Calculated properties

1. amorphous oxide with a metal composition of In:Ga:Zn = 2:2:1, Zn atom (bonded to 4 O at 1.92 to 2.17 Å), quenched sample no. 4, free of defects: LAK on r2SCAN geometries (remark: such values missed their lab check; a learned potential made the glass) C_Q(⁶⁷Zn) 24.5 MHz
2. amorphous oxide with a metal composition of In:Ga:Zn = 2:1:2, Zn atom (bonded to 5 O at 1.94 to 2.24 Å), quenched sample no. 3, free of defects: HSE06 on r2SCAN geometries (remark: such values missed their lab check; a learned potential made the glass) C_Q(⁶⁷Zn) -12.0 MHz
3. Ga-substituted polar orthorhombic Hf0.5Zr0.5O2 with Ga on 6.25% of cation sites and 1.56% of the O sites vacant to compensate it, unstressed, one Hf15Zr15Ga2O63 SQS, uniform polarization inversion, polar → tetragonal → reversed polar: r2SCAN+rVV10 (remark: not checked against measurements; the tetragonal structure is distorted) polarization switching barrier 45.4 meV per formula unit, ΔE(reversed − initial), same dopant site occupancy 35.3 meV per formula unit, switched charge density along c divided by two (P_s) 44.7 μC/cm2
4. YReB4 (Pbam, #55), structure optimized with r2SCAN, axes chosen so that b > a > c: LAK mean Fermi velocity v_F 3.44 ×10⁵ m/s
5. aqueous Ge–Ge hydrolysis of the germanium model cluster Ge(GeH3)2F–GeH3, direct reaction in pure water with 3 more waters included explicitly, no intermediate adduct: r2SCAN-D4/SMD//B3LYP-D4 (remark: this method missed its lab check; the change with temperature is unreliable; a lower path may exist; ωB97M-V's barriers for Ge and SiGe are far above those from measured etch rates) log10 of the Eyring rate constant per bond (s⁻¹) in pure water at 80 °C -10.0, log10 of the Eyring rate constant per bond (s⁻¹) in pure water at 160 °C -7.2
6. single gas-phase pair of neutral Be and Ni atoms, lowest unrestricted SCF solution located: scalar-relativistic ωB97M-V (remark: unlike r2SCAN's) 2M_S at R = 0.2 Å 0.00, 2M_S at R = 0.25 Å 0.00, 2M_S at R = 0.3 Å 0.00, 2M_S at R = 0.35 Å 0.00, 2M_S at R = 0.4 Å 0.00, 2M_S at R = 0.45 Å 0.00
7. a-InGaO (In:Ga = 3:1), O atom (bonded to 2 In and 1 Ga; 1.97 Å from the defect) at an O vacancy holding one H (charge -1; as H on metal; the missing O was bonded to 1 In and 2 Ga; nearest metals Ga at 1.8 Å, In at 2.0 Å, Ga at 2.7 Å, Ga at 3.0 Å and Ga at 3.5 Å): LAK on r2SCAN geometries (remark: such values missed their lab check; a learned potential made the glass; it may ionize in a larger cell; metals trap two of the electrons, and in HSE06 such forms are almost never as stable as charge +1) C_Q (e²qQ/h) of ¹⁷O 5.06 MHz
8. tetragonal (P42/nmc) ZrO2 with Sr on 3.12% of the cation sites and compensating vacancies on 1.56% of the O sites, clamped to the polar phase's (001) plane at -3% biaxial strain, in its own lowest orientation, one quasi-random Zr31SrO63 cell: HSE06 on r2SCAN+rVV10 geometries (remark: the same calculation in r2SCAN+rVV10 missed its lab check) total energy relative to the ferroelectric orthorhombic (Pca2_1) film -6.7 meV per formula unit
9. Br2 adsorbed on hydroxylated anatase TiO2(001), with 4.7 terminal OH per nm², coverage 0.78 per nm², intact: r2SCAN+rVV10 (remark: not checked against measurements; the real surface's reconstruction is left out) E_slab+ads − E_slab − E_ads,free -0.44 eV
10. amorphous HfO2 surface bearing 6.7 OH groups per nm², reaction OH* + SiMe3(NHSiMe3) → hmds* + H2O (SiMe3(NHSiMe3) = hexamethyldisilazane), at a gas pressure of 10 Pa, in a 1.19 nm² simulation cell: transition-state theory on r2SCAN+rVV10 (remark: this method missed its lab check on sticking probabilities; one patch of a glass that a learned potential made; with estimated vibrations) log10(A / s⁻¹) for the reaction from the adsorbed state at 250 °C 11.7, log10[k(250 °C)/s⁻¹] for the adsorbed precursor state reacting 2.1
11. polar orthorhombic (Pca21) HfO2 with Pb on 3.12% of the cation sites and compensating vacancies on 1.56% of the O sites, stress-free, one quasi-random Hf31PbO63 cell, lowest unconstrained path found for polarization reversal in 32 formula units: HSE06 on r2SCAN+rVV10 geometries (remark: not checked against measurements) polarization switching barrier 67.0 meV per formula unit
12. low-density amorphous InGaZnO4 (5.53 g/cm³), O atom (bonded to 1 Ga and 3 Zn; to 1 Ga and 2 Zn without the defect; 3.55 Å from the defect) at an O vacancy holding one H (charge +1; as H on metal; the missing O was bonded to 1 Ga and 2 Zn; nearest metals Ga at 1.7 Å, Zn at 1.8 Å, Zn at 2.4 Å, Zn at 3.3 Å and Zn at 3.4 Å): r2SCAN meta-GGA (remark: not checked against measurements; a learned potential made the glass; without the cell's charged background, about 0.2 eV higher per unit of positive charge; with the core hole its sign may differ) initial-state contribution to the O 1s binding energy shift from the average over O atoms in the defect-free film 0.16 eV, initial-state O 1s core-level shift (CLS) from the same atom's binding energy in the pristine structure 0.52 eV
13. Ge–Si oxidation reaction between HO2⁻ and the GeF3–SiH3 molecular cluster model of SiGe in aqueous solution, 3 more waters included explicitly, 1 mol dm⁻³ etchant, oxidation proceeds stepwise: LC-ωPBE-D3(BJ)/SMD//B3LYP-D4 (remark: this method missed its lab check; ωB97M-V's barriers for Ge and SiGe are far above those from measured etch rates) activation free energy at 25 °C (largest rise from the reactants or any earlier minimum) 89.7 kJ mol⁻¹, log10 of the Eyring rate constant per bond (s⁻¹) at 25 °C and 1 M etchant -2.9
14. amorphous SiO2 surface bearing 4.1 OH groups per nm², reaction [C2H3O2]* + HfI4 → I* + [C2H3O2]HfI3 at a full inhibitor layer of acetic acid (bound by AcOH + OH* → C2H3O2* + H2O; 3.4 per nm²), 1.45 nm² supercell: HSE06-D3(BJ)//r2SCAN+rVV10 (remark: not checked against measurements; one patch of a glass that a learned potential made; the slab has a lower form) TS energy relative to separated reactants 0.36 eV, transition-state energy relative to the adsorbed state 2.08 eV, E(adsorbed products) − E(separated reactants) -0.83 eV, reaction energy from the separated reactants to the separated products 0.19 eV
15. NH3* + F* → NH2* + HF* on Si-terminated CoSi2(111): RPBE//rev-vdW-DF2 (remark: not checked against measurements) ΔE_rxn (species adsorbed separately) 0.81 eV
16. Si(110), with one H on each top Si atom, reaction Si-H* + Si2H6 → Si-SiH3* + SiH4, 1.25 nm² cell, gas at 10 Pa: transition-state theory on optB88-vdW//r2SCAN+rVV10 (remark: r2SCAN+rVV10 missed its lab check on sticking probabilities) common logarithm of the net per-site reaction rate in s⁻¹ at 150 °C, competition from other reactions ignored -24.6, common logarithm of the net per-site reaction rate in s⁻¹ at 250 °C, competition from other reactions ignored -19.8, common logarithm of the net per-site reaction rate in s⁻¹ at 350 °C, competition from other reactions ignored -16.5, common logarithm of the net per-site reaction rate in s⁻¹ at 450 °C, competition from other reactions ignored -14.0
17. LuCoC2 (Amm2), r2SCAN structure, axes a < b < c: HSE06 + Boltzmann transport with a constant mean free path (remark: not checked against measurements) Δρ_⊥/ρ_0 (orbital, averaged over three axes, Bλ = 100 T·nm) 1.3 %, Δρ_⊥/ρ_0 (orbital, averaged over three axes, Bλ = 1000 T·nm) 40 %, longitudinal orbital MR (three-axis average, field × mean free path = 100 T nm) 0.50 %, longitudinal orbital MR (three-axis average, field × mean free path = 1000 T nm) 11 %
18. amorphous SiBCN network in which 8% of the atoms are hydrogen (simulation cell Si28B24N54C8H10), reaction B-C + H2O → B-OH + H-C of one molecule with one B-C bond, single typical site: bond length 1.55 Å, B under attack with 2 N and 1 C neighbors, departing C with 2 B and 2 Si neighbors at 99°, 111° and 118° to the bond: PBE0-D3(BJ) on r2SCAN+rVV10 geometries (remark: the glass is a bond-switching model; this glass's gap and easiest reactions may be those of defects) theoretical band gap E_g at Γ of the pristine host (no molecule present) 4.09 eV, theoretical supercell band gap at Γ with the unreacted molecule nearby 4.11 eV, theoretical E_LUMO − E_HOMO at Γ for the TS cell 4.09 eV, theoretical zone-center band gap of the reacted supercell 4.08 eV
19. an isolated pair of neutral Be and As atoms, lowest electronic state found, relative to the separate atoms: scalar-relativistic MP2 (remark: not checked against measurements) two-body interaction energy at 0.8 Å separation 65.08 eV, two-body interaction energy at 0.9 Å separation 42.79 eV, two-body interaction energy at 1 Å separation 28.87 eV, two-body interaction energy at 1.1 Å separation 19.51 eV, two-body interaction energy at 1.2 Å separation 12.96 eV, two-body interaction energy at 1.3 Å separation 8.382 eV
20. adlayer of dmbd on Ru(0001), 1.02 nm² cell, dmbd: 2,3-dimethylbutadiene: optB88-vdW//rev-vdW-DF2 (remark: not checked against measurements) mean adsorption energy per adsorbate at 1.0 per nm² (negative values mean binding) -2.28 eV, mean adsorption energy per adsorbate at 2.0 per nm² (negative values mean binding) -2.08 eV, mean adsorption energy per adsorbate at 2.9 per nm² (negative values mean binding) -1.76 eV
21. HfF4(100), reaction Hf* + F* + H2(g) → HfH* + HF(g) at a top Hf atom (originally bonded to 6 F), 1.52 nm² surface cell: ωB97M-V//r2SCAN+rVV10 (remark: not checked against measurements) reaction energy of the ligand's uptake 2.28 eV
22. Li2MgIn (Fm-3m, #225): TASK (remark: not checked against measurements) Sharvin conductance per unit area through the (001) plane 0.578 ×10¹⁵ S/m², Sharvin conductance per unit area through the (110) plane 0.596 ×10¹⁵ S/m², Sharvin conductance per unit area through the (111) plane 0.615 ×10¹⁵ S/m², orientation-averaged ballistic conductance per unit area 0.598 ×10¹⁵ S/m²
23. single gas-phase pair of neutral Br and Hg atoms, lowest-energy state found, classical scattering from the repulsive branch, as a function of c.m. collision energy: scalar-relativistic r2SCAN (remark: not checked against measurements) momentum-transport cross section for collisions at 100 eV 5.10 Å², momentum-transport cross section for collisions at 300 eV 3.31 Å², momentum-transport cross section for collisions at 1000 eV 1.90 Å², momentum-transport cross section for collisions at 3000 eV 1.04 Å²
24. α-aluminum oxide, Ru_Al, total magnetic moment 0 μB for q = -1 and 1 μB for q = -2: HSE06 + one-dimensional multiphonon theory (remark: one charge is never the lowest (negative U); such values missed their lab check badly, and real capture can be far faster) electron capture cross section by direct multiphonon emission at 300 K for the defect in charge state -1 5.2e-23 cm², electron capture cross section by direct multiphonon emission at 150 K for the defect in charge state -1 1.2e-24 cm², electron capture cross section by direct multiphonon emission at 450 K for the defect in charge state -1 7.3e-22 cm², direct multiphonon rate coefficient for electron capture at T = 300 K into the defect with initial charge q = -1 9.8e-16 cm³/s, apparent activation energy for thermally activated electron capture, from σ_n(T) near 300 K, capture at charge -1 0.17 eV
25. GaAs (gallium(III) arsenide), F_As, charge +1, spin 1/2, about Cs symmetry, nucleus: Ga with 3 As at 2.45 to 2.48 Å, with the most spin: r2SCAN on HSE06 geometries (remark: this charge is never the stable one) ∫(ρ↑ − ρ↓) dV over the atom's Voronoi cell 0.393 electrons
26. Pd5AgP (P4/mmm, #123), relaxed using the r2SCAN functional: r2SCAN meta-GGA mean Fermi velocity v_F 6.55 ×10⁵ m/s
27. sublimation 1/3 Cu3(C5H7N2)3(s) → CuC5H7N2(g) (C5H7N2 has SMILES Cc1cc(C)[n-]n1), P-1 phase, molecular solid, 2 formula units in each primitive cell: rev-vdW-DF2 (remark: this method missed its lab check on differences between like compounds; this functional's sublimation energies depend on the pseudopotentials) static energy of sublimation ΔE_sub, phonons and molecular vibrations excluded 336.4 kJ mol⁻¹, ΔH_sub(298 K) estimated as ΔE_static − 2RT 331.4 kJ mol⁻¹
28. single gas-phase pair of neutral Cr and Fe atoms, lowest-energy state found, classical scattering from the repulsive branch, as a function of c.m. collision energy: scalar-relativistic CCSD(T) (remark: not checked against measurements; less sure, as one determinant describes the pair poorly) momentum-transport cross section for collisions at 100 eV 2.84 Å², momentum-transport cross section for collisions at 300 eV 1.79 Å², momentum-transport cross section for collisions at 1000 eV 0.995 Å², momentum-transport cross section for collisions at 3000 eV 0.521 Å²
29. first-order saddle point on the gas-phase potential energy surface for SiCl(CH3)3 + Si(NH2)(OSiH3)3 → Si(CH3)3(NHSi(OSiH3)3) + HCl, singlet path, step 2 of 2; second reactant: a molecular model of an amino group on oxide; surface modeled: silicon oxynitride: ωB97X-D3(BJ) r(Si–Cl) of the scissile bond 3.80 Å, bond order (Mayer) of the Si–Cl bond broken on going from reactants to products 0.04, r(H–N) of the scissile bond 1.34 Å, bond order (Mayer) of the H–N bond broken on going from reactants to products 0.33, separation of the silicon and nitrogen atoms between which the reaction forms a bond 1.80 Å, Si-N MBO (bond formed on reaction) 0.90
30. HF + SiH(OSiH3)3 → SiF(OSiH3)3 + H2 (in water), undissociated solutes at 1 mol L⁻¹ in pure water, no explicit solvent molecules: ωB97M-V/SMD//B3LYP-D4 (remark: checked against only a few measurements; the continuum hydrates HF too weakly) Gibbs free energy of reaction at 25 °C -117.5 kJ mol⁻¹, electronic energy difference ΔE_el (products minus reactants) -113.9 kJ mol⁻¹
31. amorphous oxide with a metal composition of In:Ga:Zn = 1:3:2, In atom (neighbours O at 2.05, 2.10, 2.11, 2.24 and 2.27 Å; nearest metal Ga at 3.03 Å; 4.26 Å from the defect) at an O vacancy (charge +1; the missing O was bonded to 1 In and 2 Zn; nearest metals In at 2.0 Å, Zn at 2.0 Å, Zn at 2.5 Å, In at 3.4 Å and In at 3.4 Å): HSE06 on r2SCAN geometries (remark: a learned potential made the glass; this form is never the stable one in HSE06) spin-up minus spin-down s-electron count in the atomic PAW sphere 0.002 electrons, p-orbital spin population in the atom's PAW sphere 0.000 electrons, n_d↑ − n_d↓ in the atom's PAW sphere 0.000 electrons
32. S at the Σ5 (001) twist grain boundary in bcc Mo, one solute atom per 0.99 nm²: r2SCAN meta-GGA (remark: this method missed its lab check) minimum segregation energy over all sites, relative to a substitutional site in bulk Mo (negative if bound) -2.68 eV